Calculated properties

Calculations on a free-standing wurtzite (P6_3mc) GaN(0001) slab with 7 cation layers (2×2 cell, 3 OH⁻ on the positive face and 3 H⁺ on the negative face, 1 Sc substituting Ga per 35 Å² cell, dopants in the outermost cation layer of the positive face) with r2SCAN+rVV10 (remark: not checked against measurements) yield a layer-resolved mean bond-vector change on doping, cation layer 1 from the positive polar surface of 0.14 Å, a layer-resolved mean bond-vector change on doping, cation layer 2 from the positive polar surface of 0.04 Å, a layer-resolved mean bond-vector change on doping, cation layer 3 from the positive polar surface of 0.01 Å, a layer-resolved mean bond-vector change on doping, cation layer 4 from the positive polar surface of 0.00 Å, a layer-resolved mean bond-vector change on doping, cation layer 5 from the positive polar surface of 0.00 Å and a layer-resolved mean bond-vector change on doping, cation layer 6 from the positive polar surface of 0.00 Å.
Calculations on a single Ru adatom on Mn-substituted Ta(110) (Mn in 1/4 of the top layer) with RPBE (remark: not checked against measurements; the clean slab's structure differs between functionals; the added element's arrangement is assumed) yield a hopping barrier along the easiest diffusion direction of 0.732 eV and a barrier for replacement of a surface-layer atom by the adatom (exchange process) of 0.530 eV.
Calculations on thermal (plasma-free) ALD of Ru on Ru(0001), Ru(CO)₅ + N₂O chemistry (doses: 10 Pa for 2 s then 100 Pa for 10 s, with 5 s purges) with a mean-field microkinetic model on optB88-vdW//rev-vdW-DF2 (worse than guessing on published processes) (remark: this model missed its lab check; the model has no sink for the precursor's carbon, so any that stays limits growth; unlimited, CVD-like growth from an endless supply of gas, with solid C favoured) yield a net growth per cycle (GPC) of Ru at 100 °C of 5.7 atoms/nm² and a net growth per cycle (GPC) of Ru at 200 °C of 4700 atoms/nm².
With r2SCAN, we obtain for arsenic on the indium site near the HfO₂/InAs(001) interface (In-terminated InAs) (6.7 Å into the InAs from interface 2, the lower cation-terminated (001) face of InAs against HfO2, at a site bonded to 4 As) (remark: one site in one model; the same calculation in HSE06 missed its lab check) a U_eff (q = +1) of 0.29 eV.
With HSE06, we obtain for Ga migration by the vacancy mechanism in zinc-blende ZnS in F-43m (path: the lowest for long-range travel, on Zn's site, paired with a vacancy of Zn, charge -1) (remark: not checked against measurements) a migration energy barrier of 1.68 eV, a ΔVm (> 0 if the migration barrier rises under compression) of -5.5 Å^3, a lowest slope of migration energy vs. tensile biaxial strain in the (001) plane among hop orientations of -30 meV/%, a dE_m/dε for in-plane biaxial strain, (001) plane (ε > 0 in tension, max. over orientations) of 124 meV/%, a lowest (signed) strain coefficient of the migration energy among orientations, under uniaxial tension along [110] of -15 meV/% and a highest change in migration barrier per unit tensile strain over all orientations, uniaxial stress along [110] of 74 meV/%.
Calculations on a freestanding 2.9-nm-thick (101̄1)-oriented thin film of titanium (Ti) in P6₃/mmc (26 atomic layers thick, outermost Ti layer on each side 0.37 Å from the subsurface layer before relaxation) with RPBE on rescaled r2SCAN geometries (remark: not checked against measurements) yield an excess energy with respect to bulk at 0 K of 0.134 eV/atom and an energy relative to bulk, normalised to the nominal surface area (T = 0 K) of 1.76 J m⁻².
Calculations on an O atom (neighbours Ga at 1.84 Å (which has 5 O), Zn at 1.87 Å (4 O), Zn at 1.89 Å (4 O)) in amorphous In-Ga-Zn-O (In:Ga:Zn = 2:1:1) (defect-free, melt-quenched sample 6, broadened by 1 eV, energy scale aligned to the experimental peak of ZnO) with LAK with a full core hole on r2SCAN geometries (remark: not checked against measurements; a learned potential made the glass) yield a X-ray absorption cross-section σ at O K-edge peak 1 of 3 of 1.21 Mb, an O K-edge XAS peak cross-section (peak 2 of 3) of 0.83 Mb and an O K-edge absorption cross section at the 3rd of 3 peaks of 0.53 Mb.
With HSE06 on r2SCAN geometries, we obtain for interstitial Ag in amorphous SiBCN containing 8% H (averaged over the lowest-energy site in each cell) (remark: not checked against measurements; the glass is a bond-switching model; the guest binds to a flaw of the glass in some cells; a charge between them is left out, as it didn't stay on the guest) an ε(+1/-1) − Ev of 1.70 eV.
Calculations on a defect pair of an O self-interstitial and Hf incorporated on the La sublattice in hexagonal lanthanum oxide in P3̄m1 (charge state +1, at the O site with 6 La neighbors at 2.73 Å) with r2SCAN (remark: such values missed their lab check, which had only other elements) yield a ΔEB(La 3d) relative to the perfect crystal (initial state, mean of 2 atoms 3.1 Å from the defect centre) of 0.12 eV, an initial-state La 3d BE shift vs. pristine bulk (one atom, 3.4 Å from defect center) of 0.23 eV, an initial-state La 3d BE shift vs. pristine bulk (one atom, 3.7 Å from defect center) of -0.04 eV and an initial-state La 3d BE shift vs. pristine bulk (one atom, 4.5 Å from defect center) of 0.26 eV.
Calculations on a defect pair of a N vacancy and Ge incorporated on the Al sublattice in aluminum nitride (AlN) (M_tot = 0 μ_B at q = 0, M_tot = 1 μ_B at q = -1, metastable state at q = 0) with HSE06 + one-dimensional multiphonon theory (remark: one charge is never the lowest (negative U); from an extrapolated curve; other routes probably dominate; such values missed their lab check badly, and real capture can be far faster) yield a direct nonradiative multiphonon electron capture cross section at T = 300 K, initial charge state 0 of 1.5e-17 cm², a direct nonradiative multiphonon electron capture cross section at T = 150 K, initial charge state 0 of 2.2e-17 cm², a direct nonradiative multiphonon electron capture cross section at T = 450 K, initial charge state 0 of 1.2e-17 cm², a nonradiative electron capture coefficient at 300 K, direct multiphonon emission, for a center initially in charge state 0 of 3.2e-10 cm³/s and an activation energy of the electron capture cross-section near 300 K, charge state 0 of -0.02 eV.
Calculations on an O vacancy near the o-HfO₂(100)/a-SiO₂ interface (1.9 Å into the amorphous SiO2 from interface 1, total charge 0, reaction: Si-Si + H2O → Si-OH + H-Si) with r2SCAN+rVV10 + transition-state theory with a kT/h prefactor (remark: one path at one site in one model; the bonds that change differ from those named; not checked against measurements) yield a common logarithm of the forward rate coefficient in s⁻¹, with zero-point correction, at 125 °C of -13.1, a common logarithm of the forward rate coefficient in s⁻¹, with zero-point correction, at 400 °C of -2.3, a decadic logarithm of the ZPVE-corrected rate constant of the reverse reaction in s⁻¹ at 125 °C of -7.5 and a decadic logarithm of the ZPVE-corrected rate constant of the reverse reaction in s⁻¹ at 400 °C of 1.1.
Calculations on a loss peak (mostly the O-H stretch of OH bonded to Si) in the infrared difference spectrum (after less before, reacting groups only, field normal to the surface, 20 cm-1 line width) of the step O-SiMe3* + MoO2Cl2 → O-MoO2Cl* + SiMe3Cl (earlier: SiMe3(NMe2) binds at O-H and loses NMe2 as HNMe2) on α-cristobalite SiO2(101) with 4.9 single silanols per nm² (1.6 nm² cell) with r2SCAN+rVV10 (remark: such values missed their lab check in r2SCAN+rVV10; the product may have lower forms) yield a harmonic vibrational frequency of 3783 cm-1.
Calculations on interstitial Cl near the interface of HfO2/SiO2 on Si(001) (model 2) (1.7 Å into the amorphous SiO2 from interface 4, the lower (001) face of Si against SiO2, bonded to 1 Si at charge +1, bonded to 1 Hf + 1 Si at charge -1) with TASK (remark: one site in one model; its rebonding leaves an atom further out short of a bond; not converged with the cell's size; the same calculation in HSE06 missed its lab check) yield a thermodynamic transition level ε(+1/0) relative to the Si valence band maximum of 0.11 eV.
With r2SCAN + transition-state theory with a kT/h prefactor, we obtain for an undercoordinated Si atom with three O neighbours near the interface in model 3 of SiO₂ on Si(001) (3.6 Å into the amorphous SiO2 from interface 2, total charge 0, reaction: Si-H + H2O → Si-OH + H2) (remark: one path at one site in one model; not checked against measurements) a common logarithm of the forward rate coefficient in s⁻¹, with zero-point correction, at 125 °C of -4.3, a common logarithm of the forward rate coefficient in s⁻¹, with zero-point correction, at 400 °C of 3.0, a decadic logarithm of the ZPVE-corrected rate constant of the reverse reaction in s⁻¹ at 125 °C of -15.5 and a decadic logarithm of the ZPVE-corrected rate constant of the reverse reaction in s⁻¹ at 400 °C of -3.7.
Calculations on As on N's site next to a vacancy of N in wurtzite GaN in P63mc (net spin 0 μB at charge +3 and 1 μB at charge +2, in a metastable form at charge +2) with DD-r2SCAN (remark: one charge is never the lowest (negative U); such values missed their lab check) yield a vertical PL energy, conduction band electron captured by the defect at q = +3 of 1.99 eV and a vertical excitation energy from the VBM to the defect level, initial charge state +3 of 1.70 eV.
With r2SCAN molecular dynamics, we obtain for the recoil ejection of H from the surface of H-terminated Si(111) (one H per surface Si) after addition of 3.5 HF per nm² (outward normal impulse on an outermost hydrogen atom bound to 1 surface silicon atom, 1.15 nm² simulation cell at 0 K) (remark: not checked against measurements) an outward kinetic energy of the emitted hydrogen atom far from the surface, estimated for a recoil of 4.511 eV of 0.15 eV and an outward kinetic energy of the emitted hydrogen atom far from the surface, estimated for a recoil of 5.704 eV of 1.50 eV.
With r2SCAN+rVV10, we obtain for an O atom (bonded to N, and to Hf of the surface) of intact adsorbed Co(CO)3(NO) on hydroxylated monoclinic HfO2(-111), with 2.3 terminal OH and 2.3 bridging OH per nm² (coverage 0.76 per nm²) (remark: a bond of the surface opens) a d_O-N of 1.20 Å, an O–Hf(surf) bond length of 2.52 Å and a vertical offset Δz from the highest non-H atom of the pre-adsorption surface of 0.7 Å.
With PBEsol, we obtain for perovskite SrZrO₃ with 1 Sc substituting for Zr and 1 H interstitial per 8 formula units (most stable configuration found, fully relaxed, P1 symmetry, pseudocubic a ≤ b ≤ c, clamped single-domain values at 0 K) (remark: the same calculation in r2SCAN+rVV10 missed its lab check; the cell is polar, so this may be a frozen ferroelectric's response) a lowest principal static dielectric constant of 29.9, a middle eigenvalue of the static dielectric tensor of 33.6 and a max. principal static k-value of 39.6.
Calculations on Ag in Fm-3m (in shear on (001) along [110], other stresses relaxed) with r2SCAN (remark: past the first instability in r2SCAN) yield a stiffness of the softest long-wavelength acoustic mode at a shear strain of 14% of -1.3 GPa and a stiffness of the softest long-wavelength acoustic mode at a shear strain of 17.5% of -4.9 GPa.
Calculations on Hf substituting for one Ti atom at a depth of 0.8 Å in Si/Ti-terminated TiSi(210) (a > c > b) with r2SCAN+rVV10 on rescaled rev-vdW-DF2 geometries (remark: the same calculation in rev-vdW-DF2 missed its lab check on pure metals) yield a substitution energy of Hf for Ti relative to bulk Hf and bulk Ti of -0.02 eV and an energy change on moving the impurity to this site from an equivalent site 5.1 Å below the surface of -0.10 eV.
Calculations on a primary knock-on molybdenum atom in molybdenum disulfide (MoS₂) (2H phase, S coordination 6, 150 atoms, 0 K, r2SCAN+rVV10 a and c, Miller-Bravais recoil direction [1 -0.71 -0.29 -0.73], 24° from the nearest bond, impact parameter 1.0 Å relative to the S atom 2.2 Å ahead, one trajectory, recoil energy 20.6 eV) with RPBE on r2SCAN geometries (remark: not checked against measurements) yield a trajectory's peak potential energy above that of the defect-free crystal of 16.24 eV.
Calculations on the homogeneous gas-phase protolytic reaction between PtF₆ and CH₃SH producing Pt(CH₃S)F₅ and HF with PW6B95-D3(BJ) on a saddle from the learned potential OrbMol-v2 (remark: not checked against measurements; DFT didn't confirm this saddle; strong spin-orbit coupling is left out) yield a transition-state electronic energy relative to the separated reactants, triplet path, step 1 of 2 of -179.7 kJ/mol.
Calculations on a surface Si atom (bonded to 3 Ge, and to F of the adsorbate; 0.5 Å below the adsorbate-free surface's top heavy atom) beside reacted BF3 (split into BF2 (on Ge) and F (on Si)) on uncovered (100) face of Si₀.₅Ge₀.₅, reconstructed into asymmetric dimers with primitive (2×2) periodicity (coverage 0.82 × 10¹⁴ cm⁻²) with r2SCAN+rVV10 (remark: one random arrangement of the alloy; other products may be lower) yield a minimum Si–Ge bond length of 2.39 Å, a distance from Si to its farthest bonded Ge neighbor of 2.46 Å and a silicon–fluorine bond distance to the adsorbate of 1.61 Å.
With ωB97M-V//r2SCAN+rVV10, we obtain for the reaction Y(HCOO)3* → Y vacancy + Y(HCOO)3(g) at a top Y atom (originally bonded to 3 O and 3 F) on surface-fluorinated bixbyite Y₂O₃(111) (F coverage: 3.1 atoms/nm²) (1.94 nm² surface cell) (remark: not checked against measurements; a state may be metastable) an energy change on desorption of the etch product of 7.95 eV.